{"compound": "Os2OF8", "space_group": "C2/m, No. 12", "method": "r2SCAN+rVV10 shifted to the HSE06 gap", "refractive index at 589 nm in a direction 23° from the a axis": 1.72, "refractive index for 589 nm light polarised parallel to the b-axis": 1.80, "589 nm refractive index for polarization 23° off the c-axis": 2.71}
{"compound": "Ce2SeS2", "space_group": "Immm, No. 71", "method": "r2SCAN+rVV10 shifted to the HSE06 gap", "a-axis refractive index at 589 nm": 2.26, "refractive index for 589 nm light polarised parallel to the b-axis": 2.18, "c-axis refractive index at 589 nm": 2.19}
{"compound": "yttrium fluoroselenide", "space_group": "P2_1/m, No. 11", "method": "r2SCAN shifted to the HSE06 gap", "refractive index for 589 nm light polarised parallel to the b-axis": 2.24, "c-axis refractive index at 589 nm": 2.28, "refractive index along a* (λ = 589 nm)": 2.43}
{"compound": "PbCsI2F", "space_group": "P4/mmm, No. 123", "method": "r2SCAN shifted to the HSE06 gap+SOC", "ordinary index no at 589 nm (E ⊥ c)": 2.81, "c-axis refractive index at 589 nm": 1.90}
{"compound": "PbSr3S4", "space_group": "Pmmm, No. 47", "method": "r2SCAN shifted to the HSE06 gap+SOC", "a-axis refractive index at 589 nm": 2.58, "refractive index for 589 nm light polarised parallel to the b-axis": 3.26, "c-axis refractive index at 589 nm": 2.56}
{"compound": "Li4O18", "space_group": "P2_1/c, No. 14", "method": "r2SCAN shifted to the HSE06 gap", "refractive index at 589 nm in a direction 53° from the a axis": 0.49, "589 nm refractive index for polarization 32° off the c-axis": 0.72, "refractive index for 589 nm light polarised parallel to the b-axis": 0.76}
{"compound": "Sr6Co4O13", "space_group": "C2/m", "method": "r2SCAN+U shifted to the HSE06 gap", "a-axis refractive index at 589 nm": 2.52, "c-axis refractive index at 589 nm": 3.09, "refractive index for 589 nm light polarised parallel to the b-axis": 3.29}
{"compound": "C12H15Cl2NO4", "space_group": "P-1, No. 2", "method": "r2SCAN+rVV10 shifted to the HSE06 gap", "589 nm refractive index for polarization 38° off the c-axis": 1.58, "refractive index at 589 nm in a direction 50° from the a axis": 1.79, "refractive index n at 16° from [010] (λ = 589 nm)": 1.85}